DFT results

| Crystal | Symmetry | Case | Theory | Result | experiment |
|---|---|---|---|---|---|
| NdRh3B | Pm-3m | - | DFT (PBEsol) | PBEsol orientation-averaged coefficient of linear thermal expansion α at room temperature in the full quasiharmonic approximation 8.5 10⁻⁶/K; PBEsol percentage of the other modes' thermal expansion cancelled at room temperature by phonons that stiffen on expansion 0.0 %; absolute value of the average CLTE at room temperature, calculated with PBEsol 8.1 10⁻⁶/K | - |
| cubic TlBa$_{2}$TaO$_{6}$ | Fm$\bar{3}$m, no. 225 | - | r2SCAN meta-GGA | maximum eigenvalue of the hole effective-mass tensor 0.77 mₑ; energy separation to the next band at the valence band maximum 0.00 eV; minimum interband spacing to the next-higher band over near-edge electron states 1.79 eV; smallest separation ΔE$_{min}$ to the next band for near-edge hole states 0.00 eV; magnitude of the exchange splitting of the conduction band edge 0.00 eV; splitting between the spin-up and spin-down valence band maxima 0.00 eV | - |
| tetragonal ordered Hf$_{0.5}$Zr$_{0.5}$O$_{2}$ | I$\bar{4}$m2, no. 119 | - | r2SCAN meta-GGA | static relative permittivity 13.9 | Hf0.5Zr0.5O2 (alloy): static permittivity 61 (10 nm film, 1 kHz, zero bias, oxygen-deficient (0.1 s ozone dose), mixed orthorhombic/tetragonal, small-signal capacitance) |
| rhombohedral NiCoO$_{2}$ | R$\bar{3}$m, no. 166 | transition: Curie | r2SCAN linear response | Curie temperature T$_{C}$ in the mean-field approximation (linear-response method) 552 K; Curie-Weiss temperature from linear response -230 K; linear-response magnon bandwidth W 148 meV; linear-response spin-wave stiffness constant 1551 meV Å² | - |
| Heusler Ni$_{2}$ZrAl | - | - | r2SCAN meta-GGA | density 6.95 g/cm^3; cohesive energy 5.25 eV/atom; electronic density of states at the Fermi level N(E$_{F}$) 0.78 per eV per atom | - |
| Ba3La8CdSe16 | P-4 | - | r2SCAN+rVV10 | lowest zone-center optical phonon frequency -20 cm-1; top of the phonon spectrum at Γ with the LO–TO correction applied 209 cm-1 | - |
| orthorhombic KPd$_{3}$Si$_{2}$ | Imma, no. 74 | - | r2SCAN meta-GGA | atomic volume 17.5 Å3/atom | - |
| orthorhombic ScAlSi | Cmcm, no. 63 | - | PBEsol, Reuss's bound at 300 K | PBEsol Reuss bulk modulus K$_{R}$ at room temperature 98 GPa | - |
| ZnFe7O8 | P2/c | - | r2SCAN+U | calculated band gap E$_{g}$ 1.22 eV | - |
| niobium gallium carbide MAX phase | - | - | r2SCAN meta-GGA | net magnetization 0.00 μB per atom | - |
| BiSb3O6 | P1 | - | PBEsol, on the structure from rev-vdW-DF2, of the electrons alone, at long wavelengths | refractive index calculated with the PBEsol functional 2.324; PBEsol-calculated refractive-index anisotropy Δn 0.316 | - |
| cubic CsNa$_{2}$P | Fm$\bar{3}$m, no. 225 | - | r2SCAN meta-GGA | ε$_{∞}$ 6.64 | - |